Ni in Cu at 400 K by r²SCAN -> free energy of solute segregation to grain boundaries -0.026 eV, grain boundary segregation energy for the lowest-energy site -0.027 eV, misfit volume ΔV -1.343 Å^3
crystalline W3YN4/a-ZrO2, interfacial oxygen 7 nm⁻² by r²SCAN (remark: a learned potential made the glass; this method failed its lab check) -> WF_eff 4.410 eV
Ru(0001) in contact with polar orthorhombic hafnia-type ZrO2(210) by r2SCAN+rVV10 with HSE06 band edges -> electron injection barrier 2.35 eV
TiSi on Ga2AsP(001) by r²SCAN -> γ_int 0.75 J/m^2
film of cubic BP(110) on orthorhombic Bi2SiO5(110) by r2SCAN+rVV10 -> work of separation 0.84 J/m^2, shortest interatomic distance across the interface 1.43 Å, interfacial dipole shift 1.41 eV
Ga/InGaAs2(001) Schottky contact by r²SCAN -> γ_int 0.59 J/m^2
interface of AlAs1−xSbx (x = 0.375) with InxGa1−xAs (x = 0.1875), coherently strained to (110)-oriented AlAs by HSE06+SOC -> conduction band offset of In0.1875Ga0.8125As with respect to AlAs0.625Sb0.375 -0.004 eV, valence band offset of AlAs0.625Sb0.375 with respect to In0.1875Ga0.8125As 0.026 eV, calculated bandgap of AlAs0.625Sb0.375 1.025 eV, calculated bandgap of In0.1875Ga0.8125As 1.048 eV
film of InSe(0001) [P6_3/mmc] on trigonal Pr2O2Se(0001) by r2SCAN+rVV10 -> work of separation 0.44 J/m^2, shortest interatomic distance across the interface 3.36 Å, interfacial dipole shift -0.23 eV
the interface of PtSi(001) on Si(001) by HSE06 (remark: an idealized interface; the same calculation in r2SCAN failed its lab check) -> Schottky barrier height for electrons 1.00 eV, p-type Schottky barrier height 0.15 eV
CuZn(110) contact to ML WSe2 by r2SCAN+rVV10 with HSE06 band edges (remark: this method failed a lab check: a barrier's change between two contacts, against spectra) -> electron injection barrier 0.642 eV, hole injection barrier 1.107 eV
I4/mmm MoSi2(001) on P21/c HfO2(10-1) by r2SCAN+rVV10 (remark: this method failed a lab check: work of separation) -> work of separation 1.52 J/m^2
Pd impurity at the Co site of the CoSi2(001)/Si0.5Ge0.5(001) heterointerface, 1.62×10¹⁴/cm² by r²SCAN (remark: the contact is strongly strained; an idealized interface; this method failed its lab check) -> interface segregation energy with respect to a bulk-like site in CoSi2 0.22 eV
Pm-3m TbHg(110) on P21/c ZnAs2(100) by r2SCAN+rVV10 with HSE06 band edges (remark: this method failed a lab check: a barrier's change between two metals on one substrate; 4f levels left out) -> electron injection barrier 0.22 eV, hole injection barrier 0.66 eV
P4/mmm PdHg(111) on F-43m ErNiSb(110) by r2SCAN+rVV10 -> shortest interatomic distance across the interface 2.57 Å, interfacial dipole shift 0.82 eV
film of rhombohedral Bi(01-12) on monoclinic ZnWO4(010) by r2SCAN+rVV10 -> shortest interatomic distance across the interface 3.30 Å, interfacial dipole shift -0.25 eV
4H-SiC(0001)/TiC(111) heterointerface with P atoms occupying Si sites, 3.05×10¹⁴/cm² by HSE06 (remark: the cell has a built-in field; a lone dopant may differ; an idealized interface; the same calculation in r2SCAN failed its lab check on Si and Ge) -> Schottky barrier height for electrons 0.88 eV, p-type Schottky barrier height 2.26 eV